Calculated properties

| crystal | space group | system | method | cell volume per atom [Å³ per atom] |
|---|---|---|---|---|
| LaTeF | P-6m2, hexagonal | - | r²SCAN | 24.3 |
| HfGa5 | Cmmm | - | PBEsol | 16.9 |
| AuRb3CsICl2 | Pm, monoclinic | - | PBEsol | 41.2 |
| InAl3NP3 | Cm, monoclinic | - | PBEsol | 18.7 |
| MgRb2ICl3 | Immm, orthorhombic | - | LDA | 31.9 |
| AlIn2BP4 | Amm2, orthorhombic | - | HSE06 | 20.4 |
| CdHg3ZnTe5 | R3m | - | r²SCAN | 34.0 |
| Rb3Ag2I5 | Immm | - | PBEsol | 37.8 |
| HfZrSe2Te2 | P2/m, monoclinic | - | HSE06+D3(BJ) | 26.1 |
| Zn2Ni3CoSc6 | I4mm, tetragonal | - | r²SCAN | 16.4 |
| Cu4Hg | I4/m, tetragonal | uniaxial strain ε = +2% along [110] | PET-OMat-S (machine-learned potential) | 13.8 |
| BiCaKI6 | P312, trigonal | under biaxial strain of +1.6% in the (0001) plane | r²SCAN | 47.4 |